Simulation summary

rutile GeO2 [P42/mnm]
functional: r²SCAN
mean LO-phonon energy ELO: 87 meV
ε∞ (polaron model input): 4.01
static relative permittivity εs entering the polaron model: 12.9

sodium calcium indium sulfide NaCaIn2S4 [Imma, no. 74]
functional: r²SCAN
largest atomic magnetic moment: 0.23 μB
magnetization: 0.00 T
unsigned degree of spin polarisation at EF: 0.00 %
magnetic energy difference ΔE = E_other − EFM (lowest-energy other order): -10 meV per magnetic atom

Hf2Rh5PtB [P4/mmm]
functional: r²SCAN
volumetric mass density: 13.85 g/cm³
energy relative to competing phases: 6 meV per atom
cohesive energy: 6.70 eV/atom
Fermi-level density of states: 0.73 per eV per atom

CuPN2 [I-42d], (112) surface
functional: r2SCAN+rVV10
remark: may be polar
E_surf: 1.9 J/m2

lithium nickel silicide LiNi2Si [Fm-3m, no. 225], spin-orbit: if heavy
functional: r²SCAN
r2SCAN resistivity of a square wire of width 8 nm at room temperature, including any spin-orbit correction: 15.3 uOhm cm

Li4MgTe3 [R-3m]
functional: r2SCAN+rVV10
rigidity modulus: 19 GPa
Young's modulus: 49 GPa

PbSiF6 [P2/c, no. 13]
functional: r2SCAN+rVV10
net spin moment: 0.0 μB per atom

lithium copper vanadium oxide Li2CuVO4 [Pmn21, no. 31], (1 2 0) slab
functional: r²SCAN
E_surf: 0.5 J/m2